Simulation summary

formula & space group & system & theory & remark & result \\
\hline
boron nitride & F-43m & point defect S$_{\mathrm{N}}$, charge +1, no free-carrier scattering, 1e20 defects/cm³ & PBEsol (partly with r2SCAN force constants) + T-matrix and Boltzmann transport & the same calculation in r2SCAN missed its lab check on dopants that give free carriers & mean phonon-defect scattering rate from the mass change alone (3 THz) 0.051 ns⁻¹; mean phonon-defect scattering rate from the mass change alone (4 THz) 0.17 ns⁻¹; mean phonon-defect scattering rate from the mass change alone (6 THz) 1.1 ns⁻¹; mean phonon-defect scattering rate from the mass change alone (8 THz) 4.9 ns⁻¹; mean phonon-defect scattering rate from the mass change alone (12 THz) 68 ns⁻¹; mean phonon-defect scattering rate from the mass change alone (16 THz) 72 ns⁻¹ \\
cubic aluminium arsenide & - & point defect O$_{\mathrm{As}}$, charge +1, O relaxed off the site, no free-carrier scattering, 1e20 defects/cm³ & HSE06 (partly with r2SCAN force constants) + T-matrix and Boltzmann transport & the same calculation in r2SCAN missed its lab check on dopants that give free carriers & mean phonon-defect scattering rate from the mass change alone (0.5 THz) 0.0095 ns⁻¹; mean phonon-defect scattering rate from the mass change alone (1 THz) 0.15 ns⁻¹; mean phonon-defect scattering rate from the mass change alone (1.5 THz) 0.81 ns⁻¹; mean phonon-defect scattering rate from the mass change alone (2 THz) 2.8 ns⁻¹; mean phonon-defect scattering rate from the mass change alone (3 THz) 20 ns⁻¹; mean phonon-defect scattering rate from the mass change alone (4 THz) 59 ns⁻¹ \\
4H-carborundum & - & point defect Co$_{\mathrm{C}}$, 4H polytype, quasi-cubic (k) C site, charge -1, Co relaxed off the site, like an interstitial beside a vacancy, no free-carrier scattering, 1e20 defects/cm³ & r2SCAN + T-matrix and Boltzmann transport & this method missed its lab check on dopants that give free carriers & mean phonon-defect scattering rate from the mass change alone (2 THz) 0.22 ns⁻¹; mean phonon-defect scattering rate from the mass change alone (3 THz) 1.3 ns⁻¹; mean phonon-defect scattering rate from the mass change alone (4 THz) 5.6 ns⁻¹; mean phonon-defect scattering rate from the mass change alone (6 THz) 77 ns⁻¹; mean phonon-defect scattering rate from the mass change alone (8 THz) 130 ns⁻¹; mean phonon-defect scattering rate from the mass change alone (12 THz) 53 ns⁻¹ \\
zinc-blende InAs & F-43m & Si on As's site, charge -1, no free-carrier scattering, 1e20 defects/cm³ & HSE06 (partly with r2SCAN force constants) + T-matrix and Boltzmann transport & the same calculation in r2SCAN missed its lab check on dopants that give free carriers & mean phonon-defect scattering rate from the mass change alone (0.5 THz) 0.0089 ns⁻¹; mean phonon-defect scattering rate from the mass change alone (1 THz) 0.18 ns⁻¹; mean phonon-defect scattering rate from the mass change alone (1.5 THz) 2.0 ns⁻¹; mean phonon-defect scattering rate from the mass change alone (2 THz) 5.3 ns⁻¹ \\
cubic indium monophosphide & F-43m & point defect Si$_{\mathrm{In}}$, charge +1, no free-carrier scattering, 1e20 defects/cm³ & r2SCAN + T-matrix and Boltzmann transport & this method missed its lab check on dopants that give free carriers & mean phonon-defect scattering rate from the mass change alone (0.5 THz) 0.028 ns⁻¹; mean phonon-defect scattering rate from the mass change alone (1 THz) 0.51 ns⁻¹; mean phonon-defect scattering rate from the mass change alone (1.5 THz) 3.4 ns⁻¹; mean phonon-defect scattering rate from the mass change alone (2 THz) 16 ns⁻¹; mean phonon-defect scattering rate from the mass change alone (3 THz) 89 ns⁻¹ \\
B1 magnesium monoxide & - & point defect F$_{\mathrm{O}}$, charge +1, no free-carrier scattering, 1e20 defects/cm³ & HSE06 (partly with r2SCAN force constants) + T-matrix and Boltzmann transport & the same calculation in r2SCAN missed its lab check on dopants that give free carriers & mean phonon-defect scattering rate from the mass change alone (2 THz) 0.0013 ns⁻¹; mean phonon-defect scattering rate from the mass change alone (3 THz) 0.0064 ns⁻¹; mean phonon-defect scattering rate from the mass change alone (4 THz) 0.020 ns⁻¹; mean phonon-defect scattering rate from the mass change alone (6 THz) 0.090 ns⁻¹; mean phonon-defect scattering rate from the mass change alone (8 THz) 0.15 ns⁻¹; mean phonon-defect scattering rate from the mass change alone (12 THz) 12 ns⁻¹ \\
cubic gallium monophosphide & - & point defect Sn$_{\mathrm{Ga}}$, charge +1, no free-carrier scattering, 1e20 defects/cm³ & PBEsol (partly with r2SCAN force constants) + T-matrix and Boltzmann transport & the same calculation in r2SCAN missed its lab check on dopants that give free carriers & mean phonon-defect scattering rate from the mass change alone (0.5 THz) 0.0057 ns⁻¹; mean phonon-defect scattering rate from the mass change alone (1 THz) 0.12 ns⁻¹; mean phonon-defect scattering rate from the mass change alone (1.5 THz) 1.0 ns⁻¹; mean phonon-defect scattering rate from the mass change alone (2 THz) 10 ns⁻¹; mean phonon-defect scattering rate from the mass change alone (3 THz) 21 ns⁻¹ \\
diamond-cubic germanium & - & point defect Cr$_{\mathrm{Ge}}$, charge -1, 3 unpaired electrons, no free-carrier scattering, 1e20 defects/cm³ & PBEsol (partly with r2SCAN force constants) + T-matrix and Boltzmann transport & the same calculation in r2SCAN missed its lab check on dopants that give free carriers; leaves out scattering by the defect's spin or reorientation; from a small supercell, whose images affect the defect strongly; the host's gap nearly or wholly closes in this functional & mean phonon-defect scattering rate from the mass change alone (0.5 THz) 0.0011 ns⁻¹; mean phonon-defect scattering rate from the mass change alone (1 THz) 0.020 ns⁻¹; mean phonon-defect scattering rate from the mass change alone (1.5 THz) 0.17 ns⁻¹; mean phonon-defect scattering rate from the mass change alone (2 THz) 1.3 ns⁻¹; mean phonon-defect scattering rate from the mass change alone (3 THz) 3.6 ns⁻¹; mean phonon-defect scattering rate from the mass change alone (4 THz) 0.77 ns⁻¹ \\
alpha-aluminum(III) oxide & - & point defect Pd$_{\mathrm{Al}}$, charge +1, no free-carrier scattering, 1e20 defects/cm³ & PBEsol (partly with r2SCAN force constants) + T-matrix and Boltzmann transport & the same calculation in r2SCAN missed its lab check on dopants that give free carriers & mean phonon-defect scattering rate from the mass change alone (2 THz) 0.93 ns⁻¹; mean phonon-defect scattering rate from the mass change alone (3 THz) 7.9 ns⁻¹; mean phonon-defect scattering rate from the mass change alone (4 THz) 66 ns⁻¹; mean phonon-defect scattering rate from the mass change alone (6 THz) 140 ns⁻¹; mean phonon-defect scattering rate from the mass change alone (8 THz) 74 ns⁻¹; mean phonon-defect scattering rate from the mass change alone (12 THz) 38 ns⁻¹ \\
IGZO & R3m & point defect P$_{\mathrm{In}}$, ordered model, charge +2, no free-carrier scattering, 1e20 defects/cm³ & HSE06 (partly with r2SCAN force constants) + T-matrix and Boltzmann transport & the same calculation in r2SCAN missed its lab check on dopants that give free carriers; the real, disordered material conducts heat much less well & mean phonon-defect scattering rate from the mass change alone (0.5 THz) 0.0075 ns⁻¹; mean phonon-defect scattering rate from the mass change alone (1 THz) 0.11 ns⁻¹; mean phonon-defect scattering rate from the mass change alone (1.5 THz) 0.56 ns⁻¹; mean phonon-defect scattering rate from the mass change alone (2 THz) 1.4 ns⁻¹; mean phonon-defect scattering rate from the mass change alone (3 THz) 11 ns⁻¹; mean phonon-defect scattering rate from the mass change alone (4 THz) 24 ns⁻¹ \\
wurtzite AlN & P63mc & O on N's site, charge -1, O relaxed off the site, no free-carrier scattering, 1e20 defects/cm³ & HSE06 (partly with r2SCAN force constants) + T-matrix and Boltzmann transport & the same calculation in r2SCAN missed its lab check on dopants that give free carriers & mean phonon-defect scattering rate from the mass change alone (2 THz) 0.00062 ns⁻¹; mean phonon-defect scattering rate from the mass change alone (3 THz) 0.0031 ns⁻¹; mean phonon-defect scattering rate from the mass change alone (4 THz) 0.010 ns⁻¹; mean phonon-defect scattering rate from the mass change alone (6 THz) 0.059 ns⁻¹; mean phonon-defect scattering rate from the mass change alone (8 THz) 0.27 ns⁻¹; mean phonon-defect scattering rate from the mass change alone (12 THz) 0.16 ns⁻¹ \\
zinc-blende AlP & F-43m & Cl on P's site, charge +2, no free-carrier scattering, 1e20 defects/cm³ & HSE06 (partly with r2SCAN force constants) + T-matrix and Boltzmann transport & the same calculation in r2SCAN missed its lab check on dopants that give free carriers & mean phonon-defect scattering rate from the mass change alone (1 THz) 0.00094 ns⁻¹; mean phonon-defect scattering rate from the mass change alone (1.5 THz) 0.0052 ns⁻¹; mean phonon-defect scattering rate from the mass change alone (2 THz) 0.019 ns⁻¹; mean phonon-defect scattering rate from the mass change alone (3 THz) 0.17 ns⁻¹; mean phonon-defect scattering rate from the mass change alone (4 THz) 0.85 ns⁻¹; mean phonon-defect scattering rate from the mass change alone (6 THz) 0.90 ns⁻¹ \\